Simulation summary

β-Si3N4(0001) (6.0 NH2/nm², 6.0 NH/nm²), surface Si atom (bonded to 3 N, and to O of the adsorbate; 1.4 Å below the adsorbate-free surface's top heavy atom) beside reacted HCHO (turned into CH4NO (with NH2 from the slab, on Si)), coverage 0.67 × 10¹⁴ cm⁻² | r2SCAN+rVV10 (remark: other products may be lower) | shortest bond length Si-N: 1.71 Å | longest bond length Si-N: 1.72 Å | bond length Si-O (to the adsorbate): 1.65 Å